First-principles data

Ca2MgS3 (space group Immm); r²SCAN+D3(BJ); formation enthalpy: -2.27 eV/atom
AlAu$_{4}$Ba$_{2}$Ge$_{3}$ (space group P$\bar{4}$m2); r²SCAN+SOC (remark: doubtful: it includes the strain energy of another functional's geometry); formation enthalpy: -0.58 eV/atom
Ca$_{2}$HgI$_{4}$ (space group R$\bar{3}$m); r²SCAN+rVV10; formation enthalpy: -1.76 eV/atom
S$_{4}$TeZr (space group P2/m); LDA; formation enthalpy: -0.87 eV/atom
ordered InTe$_{0.25}$S$_{0.75}$ (space group Pm); PET-MAD-S 1.6+D3(BJ) (machine-learned potential); formation enthalpy: -0.65 eV/atom
ordered Cs$_{0.75}$Rb$_{0.25}$Hg (space group P1); HSE06; formation enthalpy: -0.22 eV/atom
Ba$_{2}$MnO$_{2}$S$_{4}$Sr (space group I4/mmm); r2SCAN (remark: doubtful: it includes the strain energy of another functional's geometry); formation enthalpy: -1.73 eV/atom
InPt$_{2}$Pu$_{2}$ (space group P4/mbm); SevenNet-0 (machine-learned potential) (remark: not the ground state); formation enthalpy: -0.11 eV/atom
ilmenite-type SnTiO3 (space group R-3), sheet, 1 layer; optPBE-vdW; formation enthalpy: -2.54 eV/atom
Br$_{4}$Cl$_{2}$IrK$_{2}$ (space group C2/m); WC (remark: doubtful: it includes the strain energy of another functional's geometry); formation enthalpy: -1.12 eV/atom
ordered Sn$_{0.1}$Ge$_{0.1}$Si$_{0.8}$ (space group Cm); rMS-RPBEl (remark: doubtful: it includes the strain energy of another functional's geometry); formation enthalpy: 0.06 eV/atom
RbTlIn2I2Cl2 (space group P2/m); PET-MAD-S 1.6 (machine-learned potential); formation enthalpy: -1.10 eV/atom
F$_{2}$O$_{2}$Rb (space group C2/m); HSE06 (remark: doubtful: it includes the strain energy of another functional's geometry); formation enthalpy: -0.77 eV/atom
AsCuZn (space group P6$_{3}$mc); HSE06 (remark: doubtful: it includes the strain energy of another functional's geometry); formation enthalpy: -0.16 eV/atom
GeO$_{6}$Ti$_{2}$ (space group P4$_{2}$/mnm); PBEsol; formation enthalpy: -2.63 eV/atom
Nb$_{4}$Ta$_{4}$Ti (space group Fmmm); MS-B86bl (remark: doubtful: it includes the strain energy of another functional's geometry); formation enthalpy: 0.02 eV/atom
Lu2Si2O7 (space group P21/c); HSE06; formation enthalpy: -3.36 eV/atom
CuIr$_{2}$Si$_{3}$Sr$_{2}$ (space group Amm2); HSE06 (remark: doubtful: it includes the strain energy of another functional's geometry); formation enthalpy: -0.71 eV/atom
LaLuRh5B4 (space group Fmm2); MS-PBEl (remark: doubtful: it includes the strain energy of another functional's geometry); formation enthalpy: -0.70 eV/atom
Sn$_{2}$Sr$_{5}$ (space group C2/c); PBEsol; formation enthalpy: -0.51 eV/atom
BiK$_{3}$Na$_{3}$Sb (space group Cm); PET-OMat-S (machine-learned potential); formation enthalpy: -0.40 eV/atom
WMoGeSi3 (space group Cmcm); PBEsol; formation enthalpy: -0.41 eV/atom
Ag$_{4}$Au$_{4}$Pd (space group I4/mmm); r2SCAN; formation enthalpy: -0.10 eV/atom
ordered Ba$_{1.5}$Sr$_{1.5}$Au$_{2}$Zn$_{2}$As$_{4}$ (space group C2/m); PBEsol; formation enthalpy: -0.78 eV/atom